Crystal; System; Theory; Remark; ⁷¹Ga NMR quadrupolar coupling parameter C_Q [MHz]
amorphous InGaZnO₄; "Ga atom (bonded to 4 O; 2.36 Å from the defect) at an O vacancy (charge +2; the missing O was bonded to 3 In and 1 Ga; nearest metals In at 2.2 Å, Ga at 2.4 Å, In at 2.4 Å, In at 2.6 Å and Ga at 3.4 Å)"; LAK on r2SCAN geometries; "such values missed their lab check; a learned potential made the glass"; -21.6